aluminum on gallium's site with extra fluorine near the interface of amorphous SiO2 on amorphous InGaZnO4, model 2, 6.4 Å into the a-InGaZnO4 from interface 1
functional: HSE06
remark: one site in one model; the passivant doesn't stay bonded at the defect; includes a wider rearrangement of the stack; its depth differs with its charge; this method missed its lab check
(+2/-1) charge transition level above the VBM of amorphous InGaZnO4: 1.36 eV
(+1/-1) charge transition level above the VBM of amorphous InGaZnO4: 1.35 eV